Simulation summary

- KV₂(PO₄)₃ [Cc]: r2SCAN+U shifted to the HSE06 gap long-wavelength limit of the optical refractive index n∞ 1.90, ε∞ 3.60, index of refraction at 589 nm 2.01, static electronic birefringence 0.074, birefringence at a wavelength of 589 nm 0.086, absorption threshold for vertical transitions at α = 1 μm⁻¹ 2.75 eV
- C₄H₆O₃ [P2₁/c]: r2SCAN+rVV10 shifted to the HSE06 gap long-wavelength limit of the optical refractive index n∞ 1.59, ε∞ 2.54, index of refraction at 589 nm 1.61, static electronic birefringence 0.126, birefringence at a wavelength of 589 nm 0.132, V-number 71
- α-Li₃CrF₆: r2SCAN+U shifted to the HSE06 gap long-wavelength limit of the optical refractive index n∞ 1.46, ε∞ 2.14, index of refraction at 589 nm 1.47, static electronic birefringence 0.020, birefringence at a wavelength of 589 nm 0.021, V-number 79
- CaCoFeF₆ [P4₂nm]: r2SCAN+U shifted to the HSE06 gap long-wavelength limit of the optical refractive index n∞ 1.50, ε∞ 2.26, index of refraction at 589 nm 1.52, static electronic birefringence 0.017, birefringence at a wavelength of 589 nm 0.017, V-number 66
- FrHTe [Amm2]: r2SCAN+rVV10 shifted to the HSE06 gap long-wavelength limit of the optical refractive index n∞ 2.16, ε∞ 4.65, index of refraction at 589 nm 2.36, static electronic birefringence 0.554, birefringence at a wavelength of 589 nm 0.885, absorption threshold for vertical transitions at α = 1 μm⁻¹ 2.95 eV
- Ac₂MgRuO₆ [Fm-3m]: r2SCAN shifted to the HSE06 gap long-wavelength limit of the optical refractive index n∞ 2.62, ε∞ 6.86, index of refraction at 589 nm 1.63, absorption threshold for vertical transitions at α = 1 μm⁻¹ 1.92 eV, theoretical onset energy in excess of the band gap Eg 0.28 eV, absorption threshold for vertical transitions at α = 10 μm⁻¹ 1.92 eV
- SrAlOsO₅ [C2/c]: r2SCAN shifted to the HSE06 gap long-wavelength limit of the optical refractive index n∞ 2.27, ε∞ 5.14, index of refraction at 589 nm 2.56, static electronic birefringence 0.537, birefringence at a wavelength of 589 nm 0.966, absorption threshold for vertical transitions at α = 1 μm⁻¹ 2.70 eV
- C₃₀H₂₂Cl₂CuN₂O₁₂ [P-1]: r2SCAN+rVV10 shifted to the HSE06 gap long-wavelength limit of the optical refractive index n∞ 1.80, ε∞ 3.26, index of refraction at 589 nm 1.86, static electronic birefringence 0.423, birefringence at a wavelength of 589 nm 0.489, V-number 20
- Tl₂HfTe₃O₁₂ [R-3m]: r2SCAN shifted to the HSE06 gap long-wavelength limit of the optical refractive index n∞ 1.95, ε∞ 3.79, index of refraction at 589 nm 1.99, static electronic birefringence 0.036, birefringence at a wavelength of 589 nm 0.041, V-number 31
- Li4Y3AsS8 [R-3m]: r2SCAN shifted to the HSE06 gap long-wavelength limit of the optical refractive index n∞ 2.60, ε∞ 6.74, index of refraction at 589 nm 2.83, static electronic birefringence 0.152, birefringence at a wavelength of 589 nm 0.221, V-number 8.2
- C₄H₆FKN₂O₆S [P-1]: r2SCAN+rVV10 shifted to the HSE06 gap long-wavelength limit of the optical refractive index n∞ 1.62, ε∞ 2.62, index of refraction at 589 nm 1.64, static electronic birefringence 0.185, birefringence at a wavelength of 589 nm 0.197, V-number 52
- Y₂SCl₄ [C2/c]: r2SCAN shifted to the HSE06 gap long-wavelength limit of the optical refractive index n∞ 2.05, ε∞ 4.19, index of refraction at 589 nm 2.11, static electronic birefringence 0.064, birefringence at a wavelength of 589 nm 0.075, V-number 26
- KRaEuWO6 [F-43m]: r2SCAN shifted to the HSE06 gap long-wavelength limit of the optical refractive index n∞ 2.00, ε∞ 4.02, index of refraction at 589 nm 2.06, V-number 22, absorption threshold for vertical transitions at α = 1 μm⁻¹ 3.39 eV, theoretical onset energy in excess of the band gap Eg 0.20 eV
- Cd₂ScNbO₆ [P2₁/c]: r2SCAN shifted to the HSE06 gap long-wavelength limit of the optical refractive index n∞ 2.20, ε∞ 4.86, index of refraction at 589 nm 2.28, static electronic birefringence 0.034, birefringence at a wavelength of 589 nm 0.038, V-number 23
- C8H6Br2HgN4 [P21/c]: r2SCAN+rVV10 shifted to the HSE06 gap long-wavelength limit of the optical refractive index n∞ 1.92, ε∞ 3.69, index of refraction at 589 nm 1.99, static electronic birefringence 0.279, birefringence at a wavelength of 589 nm 0.337, V-number 16
- TlCu(SeO4)(OH) [P21/m]: r2SCAN shifted to the HSE06 gap long-wavelength limit of the optical refractive index n∞ 1.84, ε∞ 3.40, index of refraction at 589 nm 1.88, static electronic birefringence 0.072, birefringence at a wavelength of 589 nm 0.083, V-number 35
- TlAgCrCl₆ [C2]: r2SCAN+U+rVV10 shifted to the HSE06 gap long-wavelength limit of the optical refractive index n∞ 2.40, ε∞ 5.75, index of refraction at 589 nm 2.34, static electronic birefringence 0.545, birefringence at a wavelength of 589 nm 0.772, absorption threshold for vertical transitions at α = 1 μm⁻¹ 1.05 eV
- KLaPo2 [R-3m]: r2SCAN+rVV10 shifted to the HSE06 gap long-wavelength limit of the optical refractive index n∞ 2.59, ε∞ 6.71, index of refraction at 589 nm 2.99, static electronic birefringence 0.185, birefringence at a wavelength of 589 nm 0.357, absorption threshold for vertical transitions at α = 1 μm⁻¹ 2.58 eV
- K₃Bi₂ScSe₆ [C2/m]: r2SCAN shifted to the HSE06 gap + SOC long-wavelength limit of the optical refractive index n∞ 2.92, ε∞ 8.52, index of refraction at 589 nm 4.40, static electronic birefringence 0.439, birefringence at a wavelength of 589 nm 1.673, absorption threshold for vertical transitions at α = 1 μm⁻¹ 1.98 eV
- RbCo2SnCl8 [R-3]: r2SCAN+U+rVV10 shifted to the HSE06 gap long-wavelength limit of the optical refractive index n∞ 1.93, ε∞ 3.74, index of refraction at 589 nm 2.08, static electronic birefringence 0.019, birefringence at a wavelength of 589 nm 0.028, absorption threshold for vertical transitions at α = 1 μm⁻¹ 2.33 eV
- InTaO₄ (indium tantalate) [Pnc2]: r2SCAN shifted to the HSE06 gap long-wavelength limit of the optical refractive index n∞ 2.07, ε∞ 4.28, index of refraction at 589 nm 2.11, static electronic birefringence 0.096, birefringence at a wavelength of 589 nm 0.105, V-number 34
- NaBeN [Cmce]: r2SCAN shifted to the HSE06 gap long-wavelength limit of the optical refractive index n∞ 1.96, ε∞ 3.84, index of refraction at 589 nm 2.04, static electronic birefringence 0.012, birefringence at a wavelength of 589 nm 0.017, absorption threshold for vertical transitions at α = 1 μm⁻¹ 2.65 eV
- RbCaYCl6 [P-31c]: r2SCAN+rVV10 shifted to the HSE06 gap long-wavelength limit of the optical refractive index n∞ 1.62, ε∞ 2.62, index of refraction at 589 nm 1.64, static electronic birefringence 0.011, birefringence at a wavelength of 589 nm 0.011, V-number 44
- Cs₂RbCeF₆ [P2₁/c]: r2SCAN+U shifted to the HSE06 gap long-wavelength limit of the optical refractive index n∞ 1.47, ε∞ 2.15, index of refraction at 589 nm 1.48, static electronic birefringence 0.003, birefringence at a wavelength of 589 nm 0.003, V-number 77